Computed values

## alpha-aluminum(III) oxide, nearest-neighbor Y_Al–Mg_Al pair, most stable configuration of each charge state
HSE06 hybrid DFT results
remark: not checked against measurements
relaxation volume at charge +1, Fermi level at the top of the valence band: 19.1 Å³
trace of the relaxation volume tensor for q = +1, E_F at the CBM: 27.3 Å³

## monoclinic gallium sesquioxide, nearest-neighbor Zn_Ga–Sn_Ga pair, most stable configuration of each charge state
HSE06 hybrid DFT results
remark: not checked against measurements
relaxation volume at charge +1, Fermi level at the top of the valence band: 9.8 Å³
trace of the relaxation volume tensor for q = +1, E_F at the CBM: 17.2 Å³

## trinickel aluminide (Ni₃Al) (space group Pm3̄m, #221), iodine trapped by the aluminum vacancy, I in 12-fold Ni coordination
r2SCAN meta-GGA results
remark: run without spin, though r2SCAN would give the crystal moments; rough, from a coarse k-mesh
relaxation volume: 8.5 Å³

## o-hafnium(IV) oxide (space group Pca2₁, #29), nearest-neighbor Y_Hf–N_O pair, most stable configuration of each charge state
HSE06 hybrid DFT results
remark: not checked against measurements
relaxation volume ΔV_rel of the 0 charge state: 10.4 Å³
dE_f/dε for biaxial strain in the (001) plane, tension positive, q = 0: -157 meV/%
∂E_form/∂ε for [100] uniaxial loading with free lateral relaxation, tensile strain positive, charge 0: 29 meV/%

## 3C-gallium monophosphide, Bᵢ center, in the energetically most favorable arrangement on its migration route
HSE06 hybrid DFT results
remark: a rival form or path lies close; not checked against measurements
relaxation volume at charge -1, Fermi level at the top of the valence band: 10.5 Å³
trace of the relaxation volume tensor for q = -1, E_F at the CBM: 13.7 Å³

## wurtzite AlN (space group P63mc), Be on Al's site next to O on N's site, in its lowest form at each charge
DD-r²SCAN results
remark: not checked against measurements
relaxation volume ΔV_rel of the 0 charge state: -4.0 Å³
dE_f/dε for biaxial strain in the (001) plane, tension positive, q = 0: 55 meV/%
dE_f/dε for uniaxial stress ∥ [100] (ε > 0 in tension, q = 0, min. over orientations): 1 meV/%
strain derivative of the defect formation energy for uniaxial stress along [100] (tensile strain positive), charge state 0, maximum over defect orientations: 57 meV/%

## nickel monosilicide (NiSi) (space group Pnma, #62), one extra Cl atom, having replaced one Si by kick-out, that Si pushed off its site
r2SCAN meta-GGA results
remark: another form has nearly the same energy
point-defect relaxation volume from a 192-site supercell calculation: 27.3 Å³
nearest defect atom–Ni distance: 2.23 Å
net atomic charge of the Cl defect atom from Bader analysis: -0.61 e

## elemental silicon-I, nearest-neighbor Sb_Si–Al_Si pair, most stable configuration of each charge state
r2SCAN meta-GGA results
relaxation volume ΔV_rel of the 0 charge state: 16.5 Å³
dE_f/dε for biaxial strain in the (001) plane, tension positive, q = 0: -126 meV/%
dE_f/dε for uniaxial stress ∥ [110] (ε > 0 in tension, q = 0, min. over orientations): -63 meV/%
strain derivative of the defect formation energy for uniaxial stress along [110] (tensile strain positive), charge state 0, maximum over defect orientations: -56 meV/%

## cubic gallium monoarsenide, nearest-neighbor N_As–As_Ga pair, most stable configuration of each charge state
HSE06 hybrid DFT results
relaxation volume ΔV_rel of the 0 charge state: -18.2 Å³
dE_f/dε for biaxial strain in the (001) plane, tension positive, q = 0: 94 meV/%
dE_f/dε for uniaxial stress ∥ [110] (ε > 0 in tension, q = 0, min. over orientations): -19 meV/%
strain derivative of the defect formation energy for uniaxial stress along [110] (tensile strain positive), charge state 0, maximum over defect orientations: 111 meV/%

## rutile SnO2 (space group P42/mnm), interstitial Co, in the lowest form on its migration path
HSE06 hybrid DFT results
remark: not checked against measurements
relaxation volume at charge +3, Fermi level at the top of the valence band: 6.6 Å³
trace of the relaxation volume tensor for q = +3, E_F at the CBM: 33.1 Å³

## wurtzite gallium mononitride, nearest-neighbor Gaᵢ–P_N pair, most stable configuration of each charge state
HSE06 hybrid DFT results
remark: not checked against measurements
relaxation volume at charge +3, Fermi level at the top of the valence band: 28.8 Å³
trace of the relaxation volume tensor for q = +3, E_F at the CBM: 47.1 Å³
sensitivity of the defect formation energy to biaxial tensile strain in the (001) plane, charge state +3, electron chemical potential at the VBM: -605 meV/%
strain derivative of the defect formation energy for uniaxial stress along [100] (tensile strain positive), charge state +3, E_F at the VBM, minimum over defect orientations: -218 meV/%
formation energy change per unit tensile strain under [100] uniaxial stress, highest value over orientations, q = +3, E_F at the valence band maximum: -199 meV/%

## α-quartz SiO2 (space group P3221), Al on Si's site next to interstitial Cu, in its lowest form at each charge
DD-r²SCAN results
remark: not checked against measurements
relaxation volume at charge +1, Fermi level at the top of the valence band: 14.3 Å³
trace of the relaxation volume tensor for q = +1, E_F at the CBM: 34.9 Å³

## rhodium monosilicide (RhSi) (space group Pnma, #62), iodine trapped by the silicon vacancy, iodine with 6 Rh and 4 Si in its coordination shell
r2SCAN meta-GGA results
remark: rough, from a coarse k-mesh
relaxation volume: 12.6 Å³

## 4H-carborundum (space group P6₃mc, #186), nearest-neighbor Nᵢ–Nᵢ pair, most stable configuration of each charge state
HSE06 hybrid DFT results
remark: not checked against measurements
relaxation volume at charge -2, Fermi level at the top of the valence band: 18.9 Å³
trace of the relaxation volume tensor for q = -2, E_F at the CBM: 18.2 Å³
sensitivity of the defect formation energy to biaxial tensile strain in the (001) plane, charge state -2, electron chemical potential at the VBM: -380 meV/%
strain derivative of the defect formation energy for uniaxial stress along [100] (tensile strain positive), charge state -2, E_F at the VBM, minimum over defect orientations: -188 meV/%
formation energy change per unit tensile strain under [100] uniaxial stress, highest value over orientations, q = -2, E_F at the valence band maximum: -76 meV/%

## hexagonal lanthanum sesquioxide (space group P3̄m1, #164), nearest-neighbor Si_La–Hf_La pair, most stable configuration of each charge state
DD-r²SCAN results
remark: not checked against measurements
relaxation volume at charge +2, Fermi level at the top of the valence band: -8.4 Å³
trace of the relaxation volume tensor for q = +2, E_F at the CBM: -7.4 Å³
sensitivity of the defect formation energy to biaxial tensile strain in the (001) plane, charge state +2, electron chemical potential at the VBM: 451 meV/%
strain derivative of the defect formation energy for uniaxial stress along [100] (tensile strain positive), charge state +2, E_F at the VBM, minimum over defect orientations: 78 meV/%
formation energy change per unit tensile strain under [100] uniaxial stress, highest value over orientations, q = +2, E_F at the valence band maximum: 92 meV/%

## monoclinic ZrO2 (space group P21/c), interstitial Pd, in the lowest form on its migration path
HSE06 hybrid DFT results
remark: not checked against measurements
relaxation volume at charge +2, Fermi level at the top of the valence band: 10.7 Å³
trace of the relaxation volume tensor for q = +2, E_F at the CBM: 9.6 Å³

## hafnium zirconate (HfZrO₄) (space group Pc, #7), nearest-neighbor W_Hf–Al_Hf pair, ordered phase of the alloy, minimum-energy defect configuration at each q
DD-r²SCAN results
remark: not checked against measurements
relaxation volume at charge +1, Fermi level at the top of the valence band: -8.0 Å³
trace of the relaxation volume tensor for q = +1, E_F at the CBM: -5.9 Å³
sensitivity of the defect formation energy to biaxial tensile strain in the (001) plane, charge state +1, electron chemical potential at the VBM: 111 meV/%
strain sensitivity of the charged-state formation energy at the VBM, q = +1, uniaxial tensile stress along [100], signed per unit tensile strain: -40 meV/%

## sphalerite (zinc monosulfide), Auᵢ center, in the energetically most favorable arrangement on its migration route
HSE06 hybrid DFT results
remark: not checked against measurements
relaxation volume at charge +1, Fermi level at the top of the valence band: 29.5 Å³
trace of the relaxation volume tensor for q = +1, E_F at the CBM: 39.6 Å³

## zinc-blende indium monophosphide (space group F4̄3m, #216), nearest-neighbor v_P–Mg_In pair, most stable configuration of each charge state
r2SCAN meta-GGA results
relaxation volume ΔV_rel of the 0 charge state: -13.1 Å³
lower bound over defect orientations of the formation energy change per unit tensile biaxial strain in the (001) plane, defect charge 0: 33 meV/%
largest (most positive or least negative) strain derivative of the formation energy among defect orientations, (001) biaxial tension, q = 0: 86 meV/%
dE_f/dε for uniaxial stress ∥ [110] (ε > 0 in tension, q = 0, min. over orientations): 8 meV/%
strain derivative of the defect formation energy for uniaxial stress along [110] (tensile strain positive), charge state 0, maximum over defect orientations: 77 meV/%

## cubic yttrium sesquioxide, nearest-neighbor Oᵢ–Zr_Y pair, most stable configuration of each charge state
r2SCAN meta-GGA results
remark: not checked against measurements
relaxation volume at charge +1, Fermi level at the top of the valence band: 0.7 Å³
trace of the relaxation volume tensor for q = +1, E_F at the CBM: 5.0 Å³
minimum dE_f/dε over defect orientations for biaxial tensile strain in the (001) plane, q = +1, E_F at the VBM: -48 meV/%
upper bound over defect orientations of the formation energy change per unit tensile biaxial strain in the (001) plane, charge +1, Fermi level at VBM: 30 meV/%
strain derivative of the defect formation energy for uniaxial stress along [110] (tensile strain positive), charge state +1, E_F at the VBM, minimum over defect orientations: -65 meV/%
formation energy change per unit tensile strain under [110] uniaxial stress, highest value over orientations, q = +1, E_F at the valence band maximum: 42 meV/%

## zincite (zinc monoxide), Ptᵢ center, in the energetically most favorable arrangement on its migration route
HSE06 hybrid DFT results
remark: a rival form or path lies close; not checked against measurements
relaxation volume ΔV_rel of the 0 charge state: 20.2 Å³

## columbium (Nb) (space group Im3̄m, #229), single vacancy adjacent to a substitutional vanadium atom, in the energetically most favorable arrangement on its migration route
RPBE results
remark: the same calculation in PBEsol missed its lab check
relaxation volume: -12.4 Å³

## Al (space group Fm-3m), He migration by the interstitial mechanism, at the highest saddle for diffusion in three dimensions, He next to 4 Al
r2SCAN meta-GGA results
remark: rough, from a coarse k-mesh
relaxation volume: 13.2 Å³

## bixbyite diindium trioxide, nearest-neighbor Zn_In–Ge_In pair, most stable configuration of each charge state
r2SCAN meta-GGA results
remark: not checked against measurements
relaxation volume ΔV_rel of the 0 charge state: -14.5 Å³
lower bound over defect orientations of the formation energy change per unit tensile biaxial strain in the (001) plane, defect charge 0: 136 meV/%
largest (most positive or least negative) strain derivative of the formation energy among defect orientations, (001) biaxial tension, q = 0: 164 meV/%
dE_f/dε for uniaxial stress ∥ [110] (ε > 0 in tension, q = 0, min. over orientations): 29 meV/%
strain derivative of the defect formation energy for uniaxial stress along [110] (tensile strain positive), charge state 0, maximum over defect orientations: 83 meV/%